First-principles data

| Formula | Method | Remark | Reaction energy (each species adsorbed separately) [eV] |
|---|---|---|---|
| reaction Ta(N(CH3)2)5(NH2)* → Ta(N(CH3)2)5* + NH2* on N-terminated ε-TaN(10-11) | r2SCAN+rVV10//rev-vdW-DF2 | this method puts whole depositions too far uphill | -1.35 |